Simulation summary

[r²SCAN] rhombohedral InGa₆As₇ in R3m, no. 160, neutral missing gallium atom (site 4 of 6), 42-atom cell (remark: doubtful: the moment doesn't fit the electron count, so bands are partly filled on this k-mesh): net spin magnetic moment per cell = 1.516 μB, max. atomic spin moment m_s = 0.215 μB